Simulation summary

Rh(C2H4)2(acac) adsorbed on Rh(111), acac: acetylacetonate by rev-vdW-DF2 => ΔZPE of adsorption -0.06 eV, adsorbate net charge from Bader charge analysis -0.38 e, adsorbate-induced work function change, one adsorbate per 1.57 nm² -1.03 eV, highest harmonic wavenumber of the adsorbate 3113 cm-1
surface-hydroxylated m-HfO2(001) (7.6 OH_br/nm²), C atom (in C6H16HfN2; bonded to 3 H and N; one of 2 alike) of the adsorbed product of the step O-H* + O-Hf(NEtMe)3* → (O)2Hf(NEtMe)2* + HNEtMe (earlier: Hf(NEtMe)4 binds at O-H and loses NEtMe as HNEtMe), adsorption density 0.95 nm⁻² by r2SCAN ΔSCF on r2SCAN+rVV10 geometries (remark: its lab check passed, but had no case like this; the product may have lower forms) => C 1s binding energy (referenced to the vacuum level of the adsorbate-free surface, calibrated to one measured line) 290.43 eV
gas-phase dissociation Co(tmeda) → Co + tmeda, tmeda: tetramethylethylenediamine by r2SCAN-D4//ωB97X-D3(BJ) (remark: not checked against measurements; a ground state's spin is unsure) => bond dissociation energy at 0 K 1.18 eV
clean molybdenum (110) surface, reaction Et2S2 → C2H5S* + C2H5S* (Et2S2 = diethyl disulfide), simulation cell cross-section 1.12 nm² by r2SCAN+rVV10 (remark: not checked against measurements) => energy of the adsorbed products relative to the separated reactants -5.75 eV
wurtzite-structure GaN with 33.3% of its cation sites occupied by In, (0001) film with εxx = εyy = +2% in the film plane, one Ga32In16N48 SQS supercell, all dipoles reversed together via the layered hexagonal structure by LDA (remark: not checked against measurements) => polarization reversal barrier 428.5 meV per formula unit, E_reversed − E_initial (dopants fixed in place) 0.2 meV per formula unit, Ps along c (ΔP/2) 118.6 μC/cm2
W(110) + 5.3 Cl nm⁻² (terrace), etch step *WCl3 + *Cl → WCl4(g) (the W is an adatom, and takes Cl from the terrace), 1.13 nm^2 surface supercell by r2SCAN+rVV10 (remark: not checked against measurements; a structure isn't fully relaxed; the open-shell product is less sure) => product desorption energy from the most stable adsorption geometry found 5.22 eV
gas-phase reaction GeCl3(acac) → GeCl2(acac) + Cl, acac: acetylacetonato by a collision-limit estimate on PBE0-D3(BJ) (remark: not checked against measurements) => log10 of an upper bound on the high-pressure rate constant in s⁻¹ at 200 °C -19.1, log10 of an upper bound on the high-pressure rate constant in s⁻¹ at 300 °C -12.9, log10 of an upper bound on the high-pressure rate constant in s⁻¹ at 400 °C -8.4
gaseous Pt(nacnac)2, nacnac: N,N'-dimethyl-2,4-pentanediiminato by PBE0-D3(BJ) => dipole moment 0.00 D, HOMO energy level -4.35 eV, theoretical E_gap (HOMO-LUMO) 3.86 eV, ZPVE 1030.4 kJ/mol, absolute entropy at 298 K (standard state) 618 J/(mol K), harmonic wavenumber of the strongest infrared band 1549 cm-1